Calculated properties

compound  space group  method  result
AgZn2Al  R-3m  r2SCAN  mass per unit volume 7.12 g/cm3; E_compound − E_competing phases 38 meV per atom; atomisation energy per atom 2.34 eV atom⁻¹; D(E_F) 0.26 per eV per atom
Au2CdBi  P-6m2  r2SCAN  mass per unit volume 12.56 g/cm3; D(E_F) 0.30 per eV per atom
Ti3VO8  C222  r2SCAN+U  mass per unit volume 3.90 g/cm3; E_compound − E_competing phases 109 meV per atom
Sc₅Se₆  C2/m  r2SCAN  mass per unit volume 4.84 g/cm3; E_compound − E_competing phases -23 meV per atom; atomisation energy per atom 5.15 eV atom⁻¹; D(E_F) 0.48 per eV per atom
Ac₄InTe₃  Cmmm  r2SCAN  mass per unit volume 7.50 g/cm3; E_compound − E_competing phases 21 meV per atom; atomisation energy per atom 4.41 eV atom⁻¹; D(E_F) 0.48 per eV per atom
MnIn₇V₈O₃₂  P1̄  HSE06  mass per unit volume 4.58 g/cm3; E_compound − E_competing phases 5 meV per atom
AgSbS  Pnma  r2SCAN  mass per unit volume 5.34 g/cm3; E_compound − E_competing phases 39 meV per atom; atomisation energy per atom 2.93 eV atom⁻¹
NdPtSi  I41md  r2SCAN  mass per unit volume 9.53 g/cm3; E_compound − E_competing phases -59 meV per atom; D(E_F) 0.66 per eV per atom